wz-AlN with a cation-site Y concentration of 16.7%, (0001) layer biaxially strained by +3%, one quasi-random Al40Y8N48 structure, one polar domain
functional: r2SCAN
remark: the same calculation in r2SCAN+rVV10 missed its lab check
substrate-clamped piezoelectric constant d33,f in the out-of-plane direction: 9.44 pm/V

GeCl2/hydroxylated α-Al2O3(0001), bridging OH density 15.3 nm⁻², undissociated, 0.73 molecules/nm²
functional: r2SCAN+rVV10
min. d(Ge–O), adsorbate Ge to surface O: 2.05 angstrom
closest H···Cl hydrogen-bonding contact, surface O-H as donor: 2.23 angstrom
largest-magnitude change in Ge-Cl bond length on adsorption (signed): 0.142 angstrom

F-43m phase of InAs with Te-for-As substitution at 6.25% of the As positions (doping level 1.1×10²¹ cm⁻³), periodically repeated neutral impurity, at the pure host's r2SCAN+rVV10 lattice constants, SOC not included
functional: TASK on r2SCAN geometries
remark: not checked against measurements
EF − EC (rigid-band approximation, undoped host at the same electron concentration): 1.391 eV
N(EF) of the undoped host with rigid bands filled to the same electron concentration: 5.5e+21 per eV per cm³

clean Pt(111), one impact of a neutral 4 eV Xe atom, approach at 45° from perpendicular, extrapolated incoming path passing two first-layer Pt atoms at 1.84 and 1.91 Å, target temperature 0 K, depth increasing inward from the highest host atom
functional: r2SCAN molecular dynamics
remark: one trajectory, not a mean
increase in potential energy at t = 142.7 fs: 1.42 eV
increase in potential energy at t = 172.7 fs: 1.16 eV
increase in potential energy at t = 244.7 fs: 0.92 eV
increase in potential energy at t = 316.7 fs: 0.75 eV
increase in potential energy at t = 388.7 fs: 0.39 eV
increase in potential energy at t = 460.7 fs: 0.65 eV

gaseous MoBr4⁺, cation of: molybdenum tetrabromide
functional: ωB97M-V//ωB97X-D3(BJ)
ground-state 2S + 1 value: 2

hydroxylated m-ZrO2(-111) slab carrying 4.5 bridging OH per nm², MoCl5 adsorbed on a full inhibitor layer of butanethiol (bound by BuSH + OH* → C4H9S* + H2O; 3.0 per nm²), lateral cell area: 1.33 nm²
functional: rev-vdW-DF2//r2SCAN+rVV10
remark: not checked against measurements
adsorption energy of the intact molecule, negative when bound: -2.10 eV

a-InGaO (In:Ga = 3:1), O atom (bonded to 2 In and 1 Ga at 1.81 to 2.09 Å), undefected host, quenched structure no. 1
functional: LAK on r2SCAN geometries
remark: such values missed their lab check; a learned potential made the glass
C_Q (e²qQ/h) of ¹⁷O: 5.28 MHz

a single Rh adatom on bare Ge(100), with buckled dimers (p(2×2)), including any reaction with the surface
functional: rev-vdW-DF2
remark: the same calculation in r2SCAN+rVV10 missed its lab check; an atom lies within the surface; it reacts with the surface, and a lower structure may well be missing
adatom adsorption energy vs. free atom, sign chosen so that positive means bound: 5.17 eV

a free-standing (-111) film of 6 cation layers cut from monoclinic (P21/c) HfO2, bare, doped with 1 Ce for Hf per 44 Å² cell, dopants in the second cation layer
functional: r2SCAN+rVV10
remark: not checked against measurements
solution energy (taking up fluorite CeO2 and giving off monoclinic HfO2): 0.980 eV per Ce
vacuum-level step change ΔΔE_vac (doped minus undoped, dopant side minus opposite side): 0.00 eV

amorphous SiO2 with 4.1×10¹⁴ OH/cm², reaction O-H* + TiBr4 → O-TiBr3* + HBr, lateral cell area: 1.45 nm²
functional: HSE06-D3(BJ)//r2SCAN+rVV10
remark: r2SCAN+rVV10 missed its lab check on barriers; a higher saddle may lie on the way; a lower path may exist; one patch of a glass that a learned potential made; the slab has a lower form
ΔETS (vs. separated reactants): -0.33 eV

atomic C surface species on the Si-terminated (110) face of Mo3Si
functional: r2SCAN+rVV10//rev-vdW-DF2
remark: the same calculation in rev-vdW-DF2 missed its lab check
reaction energy of formation from gaseous CH4 and gaseous H2: 2.68 eV

InGaZnO4 in P2/m, Cr on Ga's site, Ga and Zn ordered in rows, charge +2, spin 1/2, about Cs symmetry, nucleus: O with 1 Cr at 1.80 Å and 3 In at 2.26 to 2.40 Å, 1.8 Å from the atom with the most spin
functional: HSE06
¹⁷O A_iso: 0.12 MHz
A_dip(¹⁷O) (A∥ = A_iso + 2A_dip): -8.45 MHz
e²qQ/h for ¹⁷O: -3.18 MHz
ηQ: 0.50
local spin population from Voronoi analysis: 0.019 electrons
p-orbital spin population in the atom's PAW sphere: 0.008 electrons